First-principles data

amorphous SiO2 with 4.1 OH per nm², reaction O-H* + (O)2TaCl3* → (O)3TaCl2* + HCl (later ligand exchange; following O-H* + TaCl5 → O-TaCl4* + HCl and then O-H* + O-TaCl4* → (O)2TaCl3* + HCl; the grafted Ta is bonded to two O of the surface), 1.45 nm² cell; r2SCAN+rVV10 (remark: one patch of a glass that a learned potential made); E<sub>ZPE</sub>(TS) − E<sub>ZPE</sub>(initial state): -0.12 eV
InGaZnO<sub>4</sub> (#10), Ag<sub>Ga</sub>, ordered-cation model, N↑ − N↓ equivalent to 1 μB at q = +1 and 0 μB at q = 0; r²SCAN (remark: one charge would lose its carrier to a band; depends on the cell's size; such barriers missed their lab check, and real ones can be far lower); classical thermal barrier for hole capture from the 1D configuration-coordinate model, starting charge state 0: 0.15 eV
dissociation of adsorbed HN(CH<sub>3</sub>)<sub>2</sub> into adsorbed N(CH<sub>3</sub>)<sub>2</sub> and H on Mo(321); optB88-vdW//rev-vdW-DF2 (remark: not checked against measurements); reaction energy relative to isolated adsorbed species, without coadsorbate interactions: -1.21 eV
O_Mo in MoSi<sub>2</sub>(10-11) (hexagonal, Si termination, site depth 2.4 Å), structural relaxation displaces oxygen from the site; RPBE on rescaled rev-vdW-DF2 geometries (remark: the same calculation in rev-vdW-DF2 missed its lab check on pure metals; metastable, as the impurity lies over 1 eV lower away from the site); E<sub>sub</sub> (O from H<sub>2</sub>O(g) − H<sub>2</sub>(g), Mo to Mo(s)): 2.99 eV; segregation energy E<sub>seg</sub> with respect to the same type of site at a depth of 4.6 Å (negative if this site is favoured): -0.59 eV